Computed values

r²SCAN run on ordered Sn0.5Ge0.4Si0.1 (R3m) finished: lattice constant a = 4.317 Å, lattice constant c = 53.34 Å, density = 5.277 g/cm³, mean distance to the nearest neighbour = 2.600 Å
SevenNet-0 (machine-learned potential) run on TiCo4Ga (F-43m) finished: longitudinal speed of sound in a polycrystal = 5.325 km/s, transverse speed of sound in a polycrystal = 2.439 km/s, elastic Debye temperature = 354.6 K